Computed values

Calculations on the (11-20) surface of In4CdSb4S (R3m) (9.1 Å film) with r²SCAN+D3(BJ)-ATM yield an ionization energy of 4.9 eV.
With PET-OMAD-S (machine-learned potential), we obtain for Pt3RhRu4 (P4mm) an energy of formation of 0.0 eV/atom.
With HSE06 hybrid DFT, we obtain for the (11-20) surface of Cd2RbCsP2 (P-3m1) (4.4 Å film) a surface energy of 0.3 J/m2.
Calculations on Al5CoTa (P4/mmm) with r²SCAN+rVV10 yield a density of states within about 0.4 eV of the Fermi level of 0.435 states/eV per atom.